Q: What does RPBE//rev-vdW-DF2 give for adsorbed MoO(C6H6) on Mo(111) (remark: the same calculation in rev-vdW-DF2 missed its lab check)?
A: The E_f (vs. Mo(s), CH4(g), H2O(g), H2(g)) is 5.23 eV.

Task: estimate the DD-PBE0 result for fluorine substituting for oxygen in amorphous InGaZnO4 (mean over sites, Fermi level at the conduction band minimum, against ½F2 and ½O2) (remark: a learned potential made the glass; not checked against measurements; some sites trap no further electrons; some of its traps are shallow in r2SCAN, and may ionise in a larger cell).
Answer: charged-state formation energy (q = -1) 0.37 eV

Q: What does r²SCAN+rVV10//rev-vdW-DF2 give for CF3 adsorbed on Rh(211) (remark: the same calculation in rev-vdW-DF2 missed its lab check; the slab's lower magnetic state isn't used)?
A: The ΔE_f (vs. HF(g), CH4(g), H2(g)) is 1.88 eV.

Task: estimate the optB88-vdW//rev-vdW-DF2 result for cyclic C(CH2CH3)(SiCl)CHCHCHCH adsorbed on Si-terminated CoSi2(111) (remark: the same calculation in rev-vdW-DF2 missed its lab check).
Answer: ΔE_form (ref. CH4(g), SiH4(g), HCl(g), H2(g)) 5.05 eV

Q: What does optB88-vdW//rev-vdW-DF2 give for adsorbed CH2 on Ru(0001) (remark: the same calculation in rev-vdW-DF2 missed its lab check)?
A: The E_f (vs. CH4(g), H2(g)) is 0.51 eV.

Task: estimate the optB88-vdW//rev-vdW-DF2 result for SiN(C(CH3)(NCH3))(CH3)* on Ir(111) (remark: the same calculation in rev-vdW-DF2 missed its lab check).
Answer: ΔE_form (ref. CH4(g), NH3(g), SiH4(g), H2(g)) 1.43 eV

Task: estimate the rev-vdW-DF2 result for SiCl2N(CH3)2/MoSi2(10-11) (hexagonal phase, Si termination) (remark: this method missed its lab check).
Answer: formation energy w.r.t. CH4(g), NH3(g), SiH4(g), HCl(g) and H2(g) -1.63 eV

Q: What does HSE06 hybrid DFT give for interstitial O in amorphous In-Ga oxide (In:Ga = 1:1) (at a site where it rests at charge 0 as a peroxide ion, with O bonded to Ga at 1.93 Å, Ga at 1.94 Å, and O bonded to Ga at 1.98 Å, In at 2.15 Å, Fermi level at the conduction band minimum, against ½O2) (remark: a learned potential made the glass; not checked against measurements, and a related check on crystals missed; one site in one model)?
A: The charged-state formation energy (q = 0) is 1.25 eV.

Q: What does optB88-vdW//rev-vdW-DF2 give for Ti(cyclo[CCHCHCHCH])(N(CH3)2)3 adsorbed on Si-terminated C54-TiSi2(111) (remark: the same calculation in rev-vdW-DF2 missed its lab check; the surface itself rearranges)?
A: The E_f (vs. Ti(s), CH4(g), NH3(g), H2(g)) is 7.99 eV.

Task: estimate the rev-vdW-DF2 result for Co(CO)2 adsorbed on (100)-oriented, Co/Si-terminated CoSi after prior adsorption of 8.5 SiCl per nm² (1.17 nm² cell) (remark: this method missed its lab check on clean surfaces; the layer rearranges into a higher form than its reference, and a lower one may exist; the search may have missed a lower arrangement of the layer).
Answer: E_f (vs. Co(s), CH4(g), H2O(g), H2(g)) 3.39 eV and change in adsorption energy relative to the clean surface (positive = weaker binding) 1.12 eV

Task: estimate the HSE06 hybrid DFT result for an interstitial O2 molecule in amorphous In-Ga-Zn oxide (In:Ga:Zn = 4:1:1) (at a site beside a void where it rests at charge 0 as a triplet O2 molecule, with O bonded to In at 2.49 Å, and O bonded to no metal, Fermi level at the conduction band minimum, against O2 gas) (remark: a learned potential made the glass; not checked against measurements, and a related check on crystals missed; without dispersion; one site in one model; includes a lasting rearrangement of the glass).
Answer: charged-state formation energy (q = -1) 0.87 eV

Task: estimate the optB88-vdW//rev-vdW-DF2 result for CH3NHC adsorbed on Ni(111) (remark: the same calculation in rev-vdW-DF2 missed its lab check).
Answer: ΔE_f (vs. CH4(g), NH3(g), H2(g)) 1.59 eV